nickel silicide (Ni$_2$Si) (space group Pnma), unsupported Ø 0.81 nm nanowire with [010] axial orientation, made, wire stoichiometry Ni$_{12}$Si$_6$, 18 atoms in the 1D unit cell
functional: r²SCAN
fraction of bulk bonds broken in the ideal cut (bond cutoff 2.78 Å): 31 %
fraction of undercoordinated atoms in the ideal bulk-cut structure: 83 %

Nb-Al compound Nb$_3$Al (space group Pm$\bar{3}$n), unsupported Ø 0.63 nm nanowire with [111] axial orientation, made, wire stoichiometry Al$_4$Nb$_{12}$, 16 atoms in the 1D unit cell
functional: r²SCAN
fraction of bulk bonds broken in the ideal cut (bond cutoff 3.49 Å): 47 %
fraction of undercoordinated atoms in the ideal bulk-cut structure: 100 %

Pt-Al compound PtAl (space group P2$_1$3), unsupported Ø 2.1 nm nanowire with [100] axial orientation, made, wire stoichiometry Al$_{58}$Pt$_{58}$, 116 atoms in the 1D unit cell
functional: r²SCAN
fraction of bulk bonds broken in the ideal cut (bond cutoff 3.12 Å): 13 %
fraction of undercoordinated atoms in the ideal bulk-cut structure: 41 %